amorphous InGaZnO4 of low density (5.24 g/cm³), Ga atom (bonded to 4 O; 2.82 Å from the defect) at an O vacancy (charge 0; the missing O was bonded to 1 In, 1 Ga and 1 Zn; nearest metals Zn at 1.7 Å, In at 1.7 Å, Ga at 2.8 Å, In at 3.1 Å and Ga at 3.3 Å) by HSE06 on r2SCAN geometries (remark: such values missed their lab check; a learned potential made the glass) -> ⁷¹Ga NMR quadrupolar coupling parameter C_Q 20.8 MHz
amorphous InGaO_x (In/Ga = 1/2), Ga atom (bonded to 5 O at 1.88 to 1.98 Å), sample 2, generated by quenching, no defect introduced by LAK on r2SCAN geometries (remark: such values missed their lab check; a learned potential made the glass) -> ⁷¹Ga NMR quadrupolar coupling parameter C_Q -19.1 MHz
amorphous Ga-Zn oxide (Ga:Zn = 1:2), Ga atom (with a share of the trapped electrons; neighbours O at 1.83, 1.90 and 1.91 Å; nearest metal Ga at 2.46 Å; 1.74 Å from the defect) at an O vacancy holding one H (charge -1; as H on metal; the missing O was bonded to 2 Ga and 1 Zn; nearest metals Ga at 1.6 Å, Ga at 1.7 Å, Zn at 2.1 Å, Zn at 2.6 Å and Zn at 3.5 Å) by LAK on r2SCAN geometries (remark: such values missed their lab check; a learned potential made the glass; metals trap two of the electrons, and in HSE06 such forms are almost never as stable as charge +1) -> ⁷¹Ga NMR quadrupolar coupling parameter C_Q -20.8 MHz, EFG asymmetry parameter η 0.31
amorphous In-Ga-Zn oxide (In:Ga:Zn = 1:1:4), Ga atom (bonded to 4 O; 3.97 Å from the defect) (the higher in coupling of 2 such) at an O vacancy holding one H (charge -1; as H on metal; the missing O was bonded to 4 Zn; nearest metals Zn at 1.5 Å, Zn at 1.7 Å, In at 2.1 Å, Zn at 2.7 Å and Zn at 3.3 Å) by LAK on r2SCAN geometries (remark: such values missed their lab check; a learned potential made the glass; it may ionize in a larger cell; metals trap two of the electrons, and in HSE06 such forms are almost never as stable as charge +1) -> ⁷¹Ga NMR quadrupolar coupling parameter C_Q 15.2 MHz
amorphous InGaO_x (In/Ga = 1/1), Ga atom (bonded to 4 O; 2.37 Å from the defect) at interstitial H (charge +1; as a hydroxyl; nearest metals Ga at 2.4 Å, In at 2.7 Å, Ga at 2.8 Å, In at 2.9 Å and In at 3.1 Å) by r2SCAN (remark: such values missed their lab check; a learned potential made the glass; includes a lasting rearrangement of the glass) -> ⁷¹Ga NMR quadrupolar coupling parameter C_Q 17.6 MHz, EFG asymmetry parameter η 0.74
amorphous GaZnO_x (Ga/Zn = 1/1), Ga atom (with a share of the trapped electrons; neighbours O at 1.82, 1.90 and 1.90 Å; nearest metal Ga at 2.36 Å; 1.72 Å from the defect) at an O vacancy (charge 0; the missing O was bonded to 3 Ga; nearest metals Ga at 1.5 Å, Ga at 1.7 Å, Ga at 2.7 Å, Zn at 3.1 Å and Zn at 3.2 Å) by HSE06 on r2SCAN geometries (remark: such values missed their lab check; a learned potential made the glass) -> ⁷¹Ga NMR quadrupolar coupling parameter C_Q -19.2 MHz, EFG asymmetry parameter η 0.03
amorphous phase of In-Ga-Zn-O with 1:2:1 cation stoichiometry, Ga atom (bonded to 4 O at 1.79 to 1.90 Å), sample 4, generated by quenching, no defect introduced by HSE06 on r2SCAN geometries (remark: such values missed their lab check; a learned potential made the glass) -> ⁷¹Ga NMR quadrupolar coupling parameter C_Q -17.7 MHz
amorphous Ga$_2$O$_3$, Ga atom (bonded to 4 O and 1 H; to 5 O without the defect; 1.86 Å from the defect) at an O vacancy holding one H (charge -1; as H on metal; the missing O was bonded to 4 Ga; nearest metals Ga at 1.9 Å, Ga at 2.1 Å, Ga at 2.2 Å, Ga at 2.3 Å and Ga at 3.2 Å) by HSE06 on r2SCAN geometries (remark: such values missed their lab check; a learned potential made the glass; metals trap two of the electrons, and in HSE06 such forms are almost never as stable as charge +1; the sign means little, as η is near 1) -> ⁷¹Ga NMR quadrupolar coupling parameter C_Q 8.4 MHz
amorphous phase of In-Ga-Zn-O with 2:2:1 cation stoichiometry, Ga atom (bonded to 5 O; 3.82 Å from the defect) at interstitial H (charge -1; as a hydroxyl; nearest metals Zn at 2.3 Å, Ga at 2.4 Å, Ga at 2.4 Å, In at 2.8 Å and In at 2.9 Å) by LAK on r2SCAN geometries (remark: such values missed their lab check; a learned potential made the glass; it may ionize in a larger cell; metals trap two of the electrons, and in HSE06 such forms are almost never as stable as charge +1; the sign means little, as η is near 1) -> ⁷¹Ga NMR quadrupolar coupling parameter C_Q -6.7 MHz
amorphous GaZnO_x (Ga/Zn = 5/1), Ga atom (bonded to 4 O at 1.84 to 1.94 Å), sample 1, generated by quenching, no defect introduced by r2SCAN with semicore states (remark: such values missed their lab check; a learned potential made the glass) -> ⁷¹Ga NMR quadrupolar coupling parameter C_Q -14.4 MHz
amorphous phase of In-Ga-Zn-O with 1:3:6 cation stoichiometry, Ga atom (bonded to 4 O; 3.54 Å from the defect) at an O vacancy holding one H (charge +1; as H on metal; the missing O was bonded to 2 Ga and 1 Zn; nearest metals Ga at 1.8 Å, Zn at 2.3 Å, Ga at 2.3 Å, Zn at 3.1 Å and Ga at 3.1 Å) by LAK on r2SCAN geometries (remark: such values missed their lab check; a learned potential made the glass) -> ⁷¹Ga NMR quadrupolar coupling parameter C_Q 13.6 MHz
amorphous GaZnO_x (Ga/Zn = 2/1), Ga atom (bonded to 4 O; 2.51 Å from the defect) at an O vacancy holding one H (charge +1; as H on metal; the missing O was bonded to 2 Ga and 1 Zn; nearest metals Ga at 1.8 Å, Zn at 2.0 Å, Ga at 2.5 Å, Zn at 3.1 Å and Ga at 3.3 Å) by HSE06 on r2SCAN geometries (remark: such values missed their lab check; a learned potential made the glass) -> ⁷¹Ga NMR quadrupolar coupling parameter C_Q 43.8 MHz
amorphous InGaO_x (In/Ga = 1/5), Ga atom (bonded to 4 O; 3.35 Å from the defect) at interstitial H (charge -1; as H on metal; nearest metals Ga at 1.5 Å, Ga at 2.8 Å, Ga at 3.1 Å, Ga at 3.3 Å and In at 3.4 Å) by r2SCAN (remark: such values missed their lab check; a learned potential made the glass; usually not the lowest form at this charge) -> ⁷¹Ga NMR quadrupolar coupling parameter C_Q -18.2 MHz, EFG asymmetry parameter η 0.59
amorphous phase of In-Ga-Zn-O with 1:4:1 cation stoichiometry, Ga atom (with a share of the trapped electrons; neighbours O at 1.87, 1.89 and 1.93 Å; nearest metal In at 2.60 Å; 3.46 Å from the defect) at interstitial H (charge -1; as a hydroxyl; nearest metals Ga at 2.4 Å, Ga at 2.4 Å, Ga at 2.5 Å, In at 2.7 Å and In at 2.9 Å) by HSE06 on r2SCAN geometries (remark: such values missed their lab check; a learned potential made the glass; metals trap two of the electrons, and in HSE06 such forms are almost never as stable as charge +1; includes a lasting rearrangement of the glass) -> ⁷¹Ga NMR quadrupolar coupling parameter C_Q 21.0 MHz, EFG asymmetry parameter η 0.51
amorphous phase of In-Ga-Zn-O with 3:1:2 cation stoichiometry, Ga atom (bonded to 5 O; 3.51 Å from the defect) at an O vacancy (charge +2; the missing O was bonded to 1 In, 1 Ga and 2 Zn; nearest metals Zn at 2.6 Å, Zn at 2.9 Å, Ga at 3.1 Å, In at 3.1 Å and In at 3.4 Å) by r2SCAN (remark: such values missed their lab check; a learned potential made the glass; includes a lasting rearrangement of the glass) -> ⁷¹Ga NMR quadrupolar coupling parameter C_Q -23.6 MHz, EFG asymmetry parameter η 0.39
amorphous In-Ga-Zn oxide (In:Ga:Zn = 1:3:2), Ga atom (bonded to 5 O at 1.83 to 2.14 Å), defect-free, quenched sample 7 by LAK on r2SCAN geometries (remark: such values missed their lab check; a learned potential made the glass) -> ⁷¹Ga NMR quadrupolar coupling parameter C_Q 22.0 MHz